Simulation summary

* B-Nb2O5 (C2/c), Co-on-Nb substitution: r²SCAN with HSE06 band edges (remark: a charge may not be stable; this method missed its lab check on levels) zero-phonon energy for electron capture at a centre of charge -1 2.29 eV, structural relaxation energy after a defect of charge -1 captures an electron 0.87 eV, ⟨ħω⟩ (e⁻ capture, initial q = -1) 69 meV, Huang–Rhys factor S (lower bound, electron capture, q = -1) 12.7, configuration-coordinate crossing-point barrier for electron capture by the -1 charge state 0.57 eV, PL band width W(300 K) for electron capture by the -1 state 0.62 eV
* ZrSiO4 (I41/amd), interstitial Mo: HSE06 hybrid DFT (remark: a lower state may be missing; this method missed its lab check on levels) zero-phonon energy for electron capture at a centre of charge +3 3.56 eV, structural relaxation energy after a defect of charge +3 captures an electron 0.96 eV, ⟨ħω⟩ (e⁻ capture, initial q = +3) 78 meV, Huang–Rhys factor S (lower bound, electron capture, q = +3) 12.3, configuration-coordinate crossing-point barrier for electron capture by the +3 charge state 1.75 eV, E_em (radiative e⁻ capture, initial charge +3) 2.60 eV
* Aurivillius-phase SrBi2Ta2O9 (Cmc21), As on O's site, on the 8b site with 1 Ta neighbours at a mean 1.89 Å: r²SCAN with HSE06 band edges (remark: this method missed its lab check on levels) ZPL energy for hole capture by the -1 charge state 2.25 eV, E_rel (h⁺ capture at q = -1) 0.67 eV, mean energy of the phonons coupled to hole capture by a centre of charge -1 46 meV, lower bound on the Huang–Rhys factor S for hole capture in charge state -1 14.4, crossing-point barrier for nonradiative multiphonon hole capture by the center in charge state -1 0.94 eV, emission FWHM at 300 K for hole capture in charge state -1 0.49 eV
* Al3As4In (P-43m), Ba-on-Al substitution, an ordered alloy: HSE06 hybrid DFT (remark: not checked against measurements) zero-phonon energy for electron capture at a centre of charge 0 1.35 eV, structural relaxation energy after a defect of charge 0 captures an electron 0.25 eV, ⟨ħω⟩ (e⁻ capture, initial q = 0) 22 meV, configuration-coordinate crossing-point barrier for electron capture by the 0 charge state 1.21 eV, E_em (radiative e⁻ capture, initial charge 0) 1.10 eV, PL band width W(300 K) for electron capture by the 0 state 0.27 eV
* CuAu-ordered GaAlAs2 (P-4m2), Nb on Ga's site, an ordered alloy: DD-RSH-CAM zero-phonon energy for electron capture at a centre of charge +1 1.51 eV, structural relaxation energy after a defect of charge +1 captures an electron 0.14 eV, ⟨ħω⟩ (e⁻ capture, initial q = +1) 34 meV, Huang–Rhys factor S (lower bound, electron capture, q = +1) 4.1, configuration-coordinate crossing-point barrier for electron capture by the +1 charge state 3.36 eV, E_em (radiative e⁻ capture, initial charge +1) 1.37 eV
* fluorite CaF2, Se-on-F substitution: HSE06 hybrid DFT (remark: not checked against measurements) ZPL energy for hole capture by the -1 charge state 5.09 eV, E_rel (h⁺ capture at q = -1) 1.35 eV, mean energy of the phonons coupled to hole capture by a centre of charge -1 47 meV, lower bound on the Huang–Rhys factor S for hole capture in charge state -1 28.5, crossing-point barrier for nonradiative multiphonon hole capture by the center in charge state -1 2.60 eV, emission peak energy for radiative hole capture in charge state -1 3.74 eV
* MgAl2O4 spinel (Fd-3m), Zr on Al's site: HSE06 hybrid DFT (remark: this method missed its lab check on levels) ZPL energy for hole capture by the 0 charge state 5.73 eV, E_rel (h⁺ capture at q = 0) 1.23 eV, mean energy of the phonons coupled to hole capture by a centre of charge 0 79 meV, lower bound on the Huang–Rhys factor S for hole capture in charge state 0 15.6, crossing-point barrier for nonradiative multiphonon hole capture by the center in charge state 0 4.11 eV, emission peak energy for radiative hole capture in charge state 0 4.50 eV
* InAlP2 (P-4m2), Ba on Al's site: HSE06 hybrid DFT (remark: not checked against measurements) zero-phonon energy for electron capture at a centre of charge 0 1.59 eV, structural relaxation energy after a defect of charge 0 captures an electron 0.32 eV, ⟨ħω⟩ (e⁻ capture, initial q = 0) 24 meV, configuration-coordinate crossing-point barrier for electron capture by the 0 charge state 1.24 eV, E_em (radiative e⁻ capture, initial charge 0) 1.27 eV, PL band width W(300 K) for electron capture by the 0 state 0.32 eV